BaSrMgAs2(100) surface (Cmc21), 6.8 Å film | HSE06 hybrid DFT | average nearest-neighbour interatomic distance 2.808 angstrom | z_max − z_min of the slab's atomic positions 4.874 angstrom | minimum atomic pair distance r_min 2.560 angstrom
Hf2Au3 (I4/mmm), (110) surface, 9.8 Å film | HISS (remark: doubtful: it includes the strain energy of another functional's geometry) | surface formation energy 1.42 J/m2
Y2NiZnO6 (R-3) | HSE06 hybrid DFT | cell volume per atom 10.7 Å^3/atom
Sc4Co2Au (R-3m), (0001) surface, 7.1 Å film | GGA-PBEsol | work function 2.73 eV
HfZr2SSe3Te2 (Cm) | r2SCAN+D3(BJ) (remark: doubtful: the gap is so narrow that the bands may be crossed or inverted) | calculated energy gap 0.08 eV
MgGaAlSe2Te2 (C2) | HLE17 (remark: doubtful) | CBM effective mass 0.40 mₑ
PtGeSb(010) surface (P21/c), 6.4 Å film | GGA-PBEsol | density of states within about 0.2 eV of the Fermi energy 0.207 states/eV per atom
ScNb2B6(10-10) surface (P6/mmm), 4.6 Å film | r2SCAN+D3(BJ) | density of states within about 0.2 eV of the Fermi energy 0.444 states/eV per atom
MgZr2Mo (P4/mmm), (110) surface, 7.2 Å film | PET-MAD-S 1.6 (machine-learned potential) | surface formation energy 1.70 J/m2
YGe(001) surface (I41/amd), 21.3 Å film | GGA-PBEsol | density of states within about 0.2 eV of the Fermi energy 0.668 states/eV per atom
Al8N4P2SbAs (Pm) | DFT-LDA (remark: doubtful: it includes the strain energy of another functional's geometry) | Al4N2PAs–Al4N2PSb mixing energy (R3m endmembers as reference) 49.74 meV/atom
Cs3Ag2Cl3Br2 (I4/mmm) | HISS | CBM effective mass 0.36 mₑ
KScTi2O6(001) surface (C2/c), 5.9 Å film | HSE06 hybrid DFT | average nearest-neighbour interatomic distance 1.901 angstrom | z_max − z_min of the slab's atomic positions 4.521 angstrom | minimum atomic pair distance r_min 1.748 angstrom
TiS2I2, hafnium substituting for titanium (HfTi) in a sheet, 1 in 8 | r2SCAN meta-GGA | electron affinity 5.07 eV
CaNb2Ir2 (I4/mmm) | GGA-PBEsol | a 4.430 angstrom | unit cell dimension c 10.30 angstrom | density 10.03 g/cc | average nearest-neighbour interatomic distance 2.726 angstrom | mean bond length at the Ir site for 5-fold coordination 2.565 angstrom
W3MoSe7Te (Pm), neutral vacancy on the tungsten sublattice (VW) (site 3 of 3), 24-atom cell, from the pure elements | SevenNet-l3i5 (machine-learned potential) (remark: doubtful: it includes the strain energy of another functional's geometry) | ΔEf 3.16 eV
Y3RhAl3Sn2(10-10) surface (P-62m), 18.6 Å film | r2SCAN meta-GGA | average nearest-neighbour interatomic distance 2.782 angstrom | z_max − z_min of the slab's atomic positions 17.20 angstrom | minimum atomic pair distance r_min 2.615 angstrom
marcasite-type NiSe2(100) surface (Pnnm), 4.8 Å film | PBEsol+DMFT | calculated energy gap 0.00 eV
CuIn2PSe2(100) surface (I-4m2), 10.3 Å film | r2SCAN meta-GGA | IP 4.50 eV
Ag3SI (R3), Te substituting for I, 1 in 9 | r2SCAN+D3(BJ)-ATM | net spin magnetic moment per cell 1 μ_B | largest local spin magnetic moment μ_spin 0.195 μ_B
VSnS4 (Pmn21), isolated sheet, 1 layer | DFT-LDA | magnetic moment 0.12 Bohr magnetons per atom
BaPtGa3 (I4mm), neutral Ga vacancy (4-fold site), 25-atom cell, from the pure elements | r2SCAN meta-GGA | ΔEf 1.27 eV
Al7P6As (R3m), neutral vacancy on the phosphorus sublattice (VP) (site 5 of 6), 56-atom cell | PBEsol0 | calculated energy separation between the highest filled and lowest empty states 0.000 eV
CuAl7 (P1) | HSE03 | density of states within about 0.4 eV of the Fermi energy 0.312 states/eV per atom
ScHfZn2, (110)-oriented slab, about 9 Å thick | optB88-vdW | work function 4.28 eV
Fe2HfF8 (I-42m), (110) surface, 3.5 Å film | HSE06 hybrid DFT (remark: doubtful: the run may have ended in a false, metastable or unconverged electronic or spin state) | electron affinity 4.73 eV
YRhIn(10-10) surface (P-62m), 19.2 Å film | PET-OMat-S (machine-learned potential) | surface formation energy 1.08 J/m2
TiCo2Al2 (I4/mmm), neutral hydrogen interstitial defect (H_i), 25-atom cell | r2SCAN meta-GGA (remark: doubtful) | net spin magnetic moment per cell 16.2 μ_B
MnSe2O5(001) surface (C2/c), 7.6 Å film | HISS | IP 6.94 eV
ordered Sb2S0.5Te2.5, isolated sheet | HISS | calculated maximum bandgap in the neighbourhood of the Fermi energy 0.982 eV | calculated energy separation between the highest filled and lowest empty states 0.982 eV
TiGa6 (P63/mmc), magnesium substituting for titanium (MgTi), 1 in 6 | r2SCAN+D3(BJ)-ATM (remark: doubtful: it includes the strain energy of another functional's geometry) | ΔE_sub 1.96 eV
Tl2ZrS3 (P21/m), titanium substituting for zirconium (TiZr), 1 in 4 | PET-MAD-S 1.6 (machine-learned potential) (remark: doubtful: it includes the strain energy of another functional's geometry) | ΔE_sub 1.12 eV